MgLa2Al in P4/mmm; r²SCAN+rVV10; average DOS within approximately ±0.2 eV of the Fermi level: 0.826 states/eV per atom; mean Fermi velocity ⟨vF⟩: 2.636 10⁵ m/s; Drude ħω_p (rms average over x, y and z): 2.830 eV; ħω_p,ab: 2.512 eV; bare c-axis plasma frequency ωp,c: 3.379 eV; direction-averaged ρλ: 21.07 10⁻¹⁶ Ω m²
Cu2Ag in Fd-3m; WC (remark: doubtful: the average over energy may be far from the value at the Fermi level itself, and can even change the other way); average DOS within approximately ±0.2 eV of the Fermi level: 0.328 states/eV per atom
Si7C in P-4m2, external pressure of 10 GPa; GFN1-xTB (tight binding); average DOS within approximately ±0.2 eV of the Fermi level: 0.048 states/eV per atom
PdSi in Cmcm; WC; average DOS within approximately ±0.2 eV of the Fermi level: 0.311 states/eV per atom; mean Fermi velocity ⟨vF⟩: 5.464 10⁵ m/s
Ta4Zr2C3 in P31m, at the lattice parameters of Ta4Nb2C3; TM; average DOS within approximately ±0.2 eV of the Fermi level: 0.692 states/eV per atom
Mg4RhPd2Au in R-3m, uniaxially strained by +1% along [0001]; HISS+SOC; average DOS within approximately ±0.2 eV of the Fermi level: 0.348 states/eV per atom; strain energy: 0.791 meV per atom; stress along the uniaxial loading direction (positive for tension): 1.603 GPa
ordered In0.75Al0.25Bi in R3m; r²SCAN+SOC; average DOS within approximately ±0.2 eV of the Fermi level: 0.076 states/eV per atom
Al4N3Sb in Cm; r²SCAN; average DOS within approximately ±0.2 eV of the Fermi level: 0.227 states/eV per atom
V8Pd in I4/mmm; r²SCAN; average DOS within approximately ±0.2 eV of the Fermi level: 1.000 states/eV per atom
CuPtAl2 in Pmmm, at the lattice parameters of IrPtAl2; optB88-vdW; average DOS within approximately ±0.2 eV of the Fermi level: 0.325 states/eV per atom; mean Fermi velocity ⟨vF⟩: 7.706 10⁵ m/s
LaPdPb2Si in I4mm; TM; average DOS within approximately ±0.2 eV of the Fermi level: 0.304 states/eV per atom
NbAgNi4 in F-43m; HSEsol; average DOS within approximately ±0.2 eV of the Fermi level: 0.420 states/eV per atom; isotropic shear modulus μ (Hill approximation): 92.02 GPa; Hill-averaged Young's modulus: 243.6 GPa; elastic stiffness c11: 336.5 GPa; elastic stiffness c12: 177.2 GPa; elastic stiffness c44: 101.3 GPa
NbAu3 in P63/mmc, at the lattice parameters of NbPd3; BLYP; average DOS within approximately ±0.2 eV of the Fermi level: 1.121 states/eV per atom
InGaAl2N3P in Pm; LDA; average DOS within approximately ±0.2 eV of the Fermi level: 0.058 states/eV per atom
TaRh5 in Cmmm; HSE06; average DOS within approximately ±0.2 eV of the Fermi level: 0.491 states/eV per atom; isotropic shear modulus μ (Hill approximation): 161.4 GPa; Hill-averaged Young's modulus: 407.2 GPa; polycrystalline Poisson's ratio ν (Hill average): 0.261; longitudinal sound velocity vl (polycrystalline): 6.043 km s⁻¹; shear sound speed (polycrystalline): 3.435 km s⁻¹
FeNi3 in I4/mmm, at the lattice parameters of FePd3; LDA; average DOS within approximately ±0.2 eV of the Fermi level: 1.377 states/eV per atom; mean Fermi velocity ⟨vF⟩: 1.966 10⁵ m/s; DOS spin polarization near EF: -71.80 %; maximum local spin moment: 3.014 μ_B; vs observed: unstrained FeNi3 (phase not stated): ordered moment = 2.91 μB (for Fe)
Sc2ZnAl3 in R-3m, +1.5% biaxial strain in the (0001) plane; PBEsol; average DOS within approximately ±0.2 eV of the Fermi level: 0.736 states/eV per atom; strain energy: 5.105 meV per atom; average in-plane stress (tensile positive): 3.012 GPa
ScAu4In in Cmmm, at the lattice parameters of YAu4In; r²SCAN+SOC; average DOS within approximately ±0.2 eV of the Fermi level: 0.346 states/eV per atom
Mo2Al3 in Fdd2, on the lattice of Nb2Al3; r²SCAN; average DOS within approximately ±0.2 eV of the Fermi level: 0.692 states/eV per atom
KAgSbCl6 in C2; PBEsol (remark: doubtful: the average over energy may be far from the value at the Fermi level itself, and can even change the other way); average DOS within approximately ±0.2 eV of the Fermi level: 0.641 states/eV per atom
Pt2Ag2Zn in I4/mmm; WC; average DOS within approximately ±0.2 eV of the Fermi level: 0.304 states/eV per atom
NbRu2Al in Fm-3m, +1.5% uniaxial strain along [111], other dimensions held; LDA; average DOS within approximately ±0.2 eV of the Fermi level: 0.078 states/eV per atom
PtIr2Si4 in R-3m, at 3 GPa; optB88-vdW; average DOS within approximately ±0.2 eV of the Fermi level: 0.339 states/eV per atom
NbZn2Ga in P4/mmm, uniaxially strained by -2.25% along [100]; LAK; average DOS within approximately ±0.2 eV of the Fermi level: 0.191 states/eV per atom; mean Fermi velocity ⟨vF⟩: 8.181 10⁵ m/s